DFT results

CoPt2 [I4/mmm], (100) surface, 6.7 Å film by DFT (r2SCAN) -> surface energy σ 2.13 J/m^2
La3Al3Si [Imm2], (010) surface, thickness t = 11.0 Å by HSE12+SOC (remark: doubtful: it includes the strain energy of another functional's geometry) -> surface energy σ 1.20 J/m^2
NiCu2Al3 [P4/mmm], (110) surface, 10.4 Å film by r2SCAN+rVV10 -> surface energy σ 1.48 J/m^2
Sc2Sb [P4/nmm], (101) surface, 11.0 Å film by DFT (r2SCAN) -> surface energy σ 1.54 J/m^2
AuInSb [F-43m], (110) surface, thickness t = 9.4 Å by DFT (LDA) (remark: doubtful: it includes the strain energy of another functional's geometry) -> surface energy σ 0.59 J/m^2
V2TiO5 [Cmcm], (010) surface, thickness t = 9.6 Å by DFT-PBEsol -> surface energy σ 1.01 J/m^2
HfIrCoIn [F-43m], (110) surface, 4.5 Å film by DFT (r2SCAN) (remark: doubtful: it includes the strain energy of another functional's geometry) -> surface energy σ 1.83 J/m^2
La2PdIn2 [C2/m], (010) surface, thickness t = 6.0 Å by hybrid DFT (HSE06) (remark: doubtful: it includes the strain energy of another functional's geometry) -> surface energy σ 0.91 J/m^2
Mg2RhAu [Fm-3m], (110) surface, thickness t = 8.9 Å by DFT (r2SCAN) -> surface energy σ 1.23 J/m^2
Mg6Si2N [Fm-3m], (111) surface, thickness t = 14.6 Å by DFT (r2SCAN) -> surface energy σ 0.77 J/m^2
BiF3 [Pnma], (100) surface, thickness t = 9.8 Å by DFT-PBEsol -> surface energy σ 0.50 J/m^2
La5Cu4Zn [P4/mmm], (101) surface, thickness t = 14.1 Å by DFT (r2SCAN) -> surface energy σ 1.02 J/m^2